Simulation summary

LAK on r2SCAN geometries run on amorphous gallium zinc oxide with an atomic Ga:Zn ratio of 5:1, Ga atom (neighbours O at 1.86, 1.87, 1.91 and 1.91 Å; nearest metal Ga at 2.84 Å; 1.83 Å from the defect) at an O vacancy (charge +1; the missing O was bonded to 3 Ga; nearest metals Ga at 1.7 Å, Ga at 1.8 Å, Ga at 2.3 Å, Ga at 3.4 Å and Ga at 3.4 Å) (remark: not checked against measurements; a learned potential made the glass; the isotropic part lacks core polarization; this form is never the stable one in HSE06) finished: isotropic hyperfine parameter for ⁶⁹Ga = 312 MHz, ⁶⁹Ga principal hyperfine coupling (smallest in magnitude) = 280 MHz, ⁶⁹Ga hyperfine principal value (intermediate in magnitude) = 284 MHz, principal value of A(⁶⁹Ga) with the largest magnitude = 371 MHz
r2SCAN with semicore states run on amorphous indium gallium oxide with an atomic In:Ga ratio of 1:5, O atom (bonded to 2 Ga at 1.79 to 1.81 Å), pristine, quenched model 1 (remark: such values missed their lab check; a learned potential made the glass) finished: ¹⁷O QCC (C_Q) = 5.27 MHz
rev-vdW-DF2 on r2SCAN+rVV10 geometries run on amorphous SiBCN network in which 8% of the atoms are hydrogen (simulation cell Si28B24N54C8H10), reaction B-C + HF → B-F + H-C of one molecule with one B-C bond, for a single 1.55 Å bond selected for its low transition-state energy, attacked B coordinated by 2 N and 1 C, leaving C by 3 B and 1 Si at 93°, 99° and 105° to that bond (remark: not checked against measurements; the glass is a bond-switching model; this glass's gap and easiest reactions may be those of defects) finished: E(pre-reaction complex) − E(empty glass) − E(free molecule) = -0.81 eV
HISS run on monoclinic HfO2 (P21/c), La_Hf center, spin-polarized, total moment 1 μB at charge state 0 and 0 μB at charge state -1 (remark: the host also self-traps holes; such barriers missed their lab check, and real ones can be far lower) finished: ΔEb for hole capture, q = -1 (classical, from potential energy curves along the configuration coordinate) = 0.00 eV, Marcus barrier for hole capture in charge state -1 = 0.02 eV
r2SCAN+rVV10//rev-vdW-DF2 run on the reaction TiBr4* + Si* → TiBr3* + SiBr* on Si-terminated C49-TiSi2(021) (axes a < c < b) (remark: the same calculation in rev-vdW-DF2 missed its lab check; the path may rise further; only an estimate, as no saddle converged) finished: activation energy Ea (reference: reactants adsorbed separately) = 0.20 eV
r2SCAN+rVV10 run on OH-terminated amorphous TiO2 (4.1 OH nm⁻²), reaction O-H* + Mo(NtBu)2(NMe2)2 → O-Mo(NtBu)(NHtBu)(NMe2)2* (Mo(NtBu)2(NMe2)2 = bis(tert-butylimido)bis(dimethylamido)molybdenum), 1.46 nm² supercell (remark: not checked against measurements; one patch of a glass that a learned potential made) finished: ΔE_rxn (separated reactants → adsorbed products) = -2.39 eV
r2SCAN run on one N atom replacing one O atom in amorphous In-Ga-Zn oxide (In:Ga:Zn atomic ratio 1:1:4), averaged over sites, Fermi level at EC, chemical potentials from ½N2 and ½O2 (remark: a learned potential made the glass; not checked against measurements, and a related check on crystals missed; a single hole may be bound too weakly) finished: charged-state formation energy (q = 0) = 4.50 eV
rev-vdW-DF2 run on H-terminated Si(110) (apart from the reaction site), band of the bend of SiH bonded to three Si (2 modes per cell) at the reacting site after the step NH3(g) → NH2* + H* (at two bonded surface atoms (bare Si and bare Si)), cell area 1.3 nm² (remark: the product may have lower forms) finished: intensity-weighted band center in the harmonic approximation = 605 cm-1
r2SCAN with HSE06 band edges run on monoclinic InAl7N8 (Cm), Cr_i center, alloy with an ordered atomic arrangement (remark: a lower state may be missing; an unsure finite-size correction; such peaks were too low in GaN) finished: luminescence peak if a centre of charge +3 captures an electron radiatively = 1.73 eV
HSE06 run on a-Ga2O3 with interstitial H, S6 (180-atom structural model) (remark: a learned potential made the glass; the activation energy is too high, to judge by measurements) finished: long-range migration barrier from the lowest-energy site, charge state +1 = 1.66 eV
ωB97M-V/SMD//B3LYP-D4 run on the second transition state in the aqueous cleavage of the Si-O bond of Si(OH)2-O in the ring Si(OH)2O(Si(OH)2O)3 (a cluster model of SiO2) by water (helped by H3PO4), 3 further explicit waters, etchant at 1 mol/L, associative path; at this point: Si-O breaks and 3 H transfers finished: bond order (Wiberg) of the Si–O linkage to the departing fragment = 0.37, IAO atomic charge at the Si centre = 1.90 e, charge of the departing O atom in the intrinsic atomic orbital basis = -0.86 e
rev-vdW-DF2//r2SCAN+rVV10 run on OH-terminated amorphous Al2O3 (7.2 OH nm⁻²), reaction Ru(tmm)(CO)3 → Ru(tmm)(CO)2* + CO (Ru(tmm)(CO)3 = tricarbonyl(trimethylenemethane)ruthenium) at a full inhibitor layer of ethanol (bound by EtOH + OH* → C2H5O* + H2O; 5.4 per nm²), 1.11 nm² supercell (remark: not checked against measurements; from a constrained structure, not a true saddle; one patch of a glass that a learned potential made; the slab has a lower form) finished: transition-state energy relative to the separated reactants = 4.63 eV, activation energy from the adsorbed state = 5.10 eV, shift of the transition-state energy by the inhibitor, inhibited less uninhibited surface, each at its best site = 3.76 eV
RPBE//PBE0-D3(BJ) run on gas-phase reaction TaH3Cp2 → TaH2Cp2 + H (remark: not checked against measurements) finished: 298 K enthalpy of reaction = 245.8 kJ/mol
rev-vdW-DF2//r2SCAN+rVV10 run on hydrogen-terminated germanium (110) with one Ge-H bond per top-layer atom, etch step (*Ge)(*GeH)2GeH + NH3(g) → (*Ge)(*GeH)GeH(NH2) + *GeH2 (NH3 breaking the Ge-Ge chain bond), 1.36 nm² surface cell (remark: r2SCAN+rVV10 missed its lab check on barriers) finished: activation barrier relative to the adsorbed reactants = 1.86 eV, transition-state energy relative to the separated reactants = 1.69 eV, back-reaction barrier = 0.47 eV, overall reaction barrier, taken as the greatest climb from any state to one after it = 1.86 eV
LAK on r2SCAN geometries run on amorphous indium gallium zinc oxide with an atomic ratio of In:Ga:Zn = 2:2:1, In atom (bonded to 6 O at 2.16 to 2.30 Å), pristine, quenched model 5 (remark: such values missed their lab check, which had only other elements; a learned potential made the glass) finished: ¹¹⁵In C_Q = -131 MHz
r2SCAN ΔSCF on HSE06 geometries run on amorphous ZrO2 on amorphous Al2O3, O atom (bonded to 3 Al at 1.77 to 2.04 Å and 1 Zr at 2.76 Å; 2.4 Å from the defect's centre; 1.6 Å into the amorphous Al2O3 from the interface) at an O vacancy (charge +2; 0.3 Å into the amorphous Al2O3 from the interface) in a stack (remark: atoms' shifts narrowly missed their lab check; one small model of the interface; includes a wider rearrangement of the stack; atoms move off their sites; the defect has rebonded away from its first site; not converged with the cell's size) finished: XPS binding-energy shift of O 1s from the same atom's defect-free value = 0.31 eV